non-crystalline Ga-Zn oxide of metal composition Ga:Zn = 1:1, Ga atom (neighbours O at 1.82, 1.86 and 1.95 Å; H at 1.59 Å; nearest metal Zn at 2.95 Å; 1.59 Å from the defect) at an O vacancy holding one H (charge -1; as H on metal; the missing O was bonded to 2 Ga and 1 Zn; nearest metals Ga at 1.9 Å, Zn at 2.1 Å, Ga at 2.6 Å, Zn at 3.0 Å and Zn at 3.1 Å) by HSE06 on r2SCAN geometries (remark: such values missed their lab check; a learned potential made the glass; metals trap two of the electrons) → quadrupole interaction constant C_Q of the ⁷¹Ga nucleus 20.3 MHz, quadrupole asymmetry parameter η 0.61
pristine GaN(10-10), surface Ga atom (bonded to 3 N, and to S of the adsorbate; 0.1 Å below the adsorbate-free surface's top heavy atom) beside intact adsorbed EtSH, coverage = 1.01/nm2 by PBEsol ΔSCF on r2SCAN+rVV10 geometries (remark: its lab check passed, but had no case like this; its calibration, in a metal, may not carry over; at best metastable, as a reacted form is lower) → Ga 2p3/2 binding energy (referenced to the vacuum level of the adsorbate-free surface, calibrated to one measured line) 1121.84 eV